Computed values

InₓGa₁₋ₓAs (x = 0.3125)/AlₓGa₁₋ₓAs (x = 0.25) heterostructure, coherently strained to (001)-oriented GaAs / HSE06 + spin-orbit coupling / electron barrier from the first layer into the second 0.474 eV / hole barrier from the first layer into the second 0.271 eV / calculated first layer's gap 0.878 eV / calculated second layer's gap 1.62 eV
Na₂S(110)/BAs(110) interface / r2SCAN+rVV10 with HSE06 band edges / valence offset (film less substrate) -2.70 eV / conduction offset (film less substrate) -0.869 eV
Pm-3m TlBr(110) on P63/mmc MoTe2(0001) / r2SCAN+rVV10 / work of separation 0.316 J/m² / shortest distance across 3.64 Å / interface dipole 0.170 eV
Ba₃P₁₄(101̄) deposited on Ga₂AsP(112) [zincblende (110)], coincidence cell 3 / r2SCAN+rVV10 / work of separation 0.264 J/m² / shortest distance across 2.17 Å / interface dipole -0.528 eV
Au(111) on CaO(001) (rock salt structure) / r2SCAN+rVV10 with HSE06 band edges / electron barrier 3.51 eV
I4/mmm NbGa3(001) on Fm-3m CaF2(110) / r2SCAN+rVV10 with HSE06 band edges (remark: this method failed a lab check: a barrier's change between two metals on one substrate) / electron barrier 3.42 eV / hole barrier 6.08 eV
AlₓGa₁₋ₓN (x = 0.4375)/AlₓGa₁₋ₓN (x = 0.75) heterostructure, coherently strained to (0001)-oriented AlN / HSE06 + spin-orbit coupling / electron barrier from the first layer into the second 0.428 eV / calculated first layer's gap 4.26 eV / calculated second layer's gap 5.04 eV
MoN(101̄0) on Si(110) / r2SCAN+rVV10 with HSE06 band edges (remark: this method failed a lab check: a barrier's change between two metals on one substrate) / electron barrier 0.251 eV / hole barrier 0.865 eV
Ru₃Hf/a-Al₂O₃ / r2SCAN with HSE06 band edges (remark: a learned potential made the glass; doubtful) / hole barrier 4.00 eV
Sn-terminated Zr₂SnC(0001) (211 MAX type)/Mo(110) interface / r2SCAN+rVV10 / work of separation 3.58 J/m² / work of adhesion (at most twice the metal's surface energy) 3.58 J/m² / contact angle 86.4 degrees / spacing 2.34 Å
WSSe on WTeSe / HSE06 with r2SCAN's spin-orbit shift / calculated lower sheet's gap 1.49 eV / calculated upper sheet's gap 1.90 eV
TaC(100) deposited on As₂S₃(010) / r2SCAN+rVV10 / shortest distance across 2.58 Å / interface dipole -0.777 eV
2D heterostructure HfSe₂/MoₓW₁₋ₓSe₂ (x = 0.75) / r2SCAN+rVV10 / binding energy 15.7 meV/Å² / spacing 3.49 Å / interface dipole 0.0497 eV
Pd(111) deposited on Sr₃V₂O₈(0001) / r2SCAN+rVV10 (remark: this method failed a lab check: work of separation) / work of separation 0.841 J/m²
V(110) on AlAs(110) / r2SCAN+rVV10 with HSE06 band edges (remark: this method failed a lab check: a barrier's change between two metals on one substrate) / electron barrier 0.563 eV / hole barrier 1.42 eV
Ti₂TaC₂ in C2/c, partner: MgO(001), face: (1 0 -1) / r2SCAN+rVV10 / work of adhesion to MgO(001) by r2SCAN+rVV10 2.30 J/m²